PtZn2Cu4 [R3m], on the lattice of NiZn2Cu4 by DFT-PBEsol → density of states within about 0.2 eV of the Fermi level 0.320 states/eV per atom
Sr2HfRhO6 [Fm-3m], at 10 GPa by DFT-PBEsol → density of states within about 0.2 eV of the Fermi level 0.470 states/eV per atom
Sc2Ir2Zn [Immm] by DFT (LDA) → density of states within about 0.2 eV of the Fermi level 0.532 states/eV per atom
hexagonal Pt₅Cu [P6̄2m, hexagonal] by optB88-vdW → density of states within about 0.2 eV of the Fermi level 1.690 states/eV per atom
tetragonal CaCoGe [P4/nmm, tetragonal] by HSE12s → density of states within about 0.2 eV of the Fermi level 0.347 states/eV per atom, shear modulus (Hill average) 47.28 GPa, Young's modulus (Hill average) 112.5 GPa, elastic constant C11 177.6 GPa, elastic constant C12 16.47 GPa, elastic constant C13 37.08 GPa
cubic YbPd₃B [Pm3̄m, cubic] by DFT-HSE06 → density of states within about 0.2 eV of the Fermi level 0.659 states/eV per atom
tetragonal Sc₅Fe₄Cu [P4/mmm, tetragonal] by DFT-r2SCAN → density of states within about 0.2 eV of the Fermi level 0.830 states/eV per atom, spin polarisation near the Fermi level -46.73 %, largest spin moment on one atom 2.208 μB
Sr2CoCuP2 [P-6m2] by DFT-r2SCAN → density of states within about 0.2 eV of the Fermi level 0.645 states/eV per atom, shear modulus (Hill average) 45.35 GPa, Young's modulus (Hill average) 114.5 GPa, elastic constant C11 159.9 GPa, elastic constant C12 60.09 GPa, elastic constant C13 43.54 GPa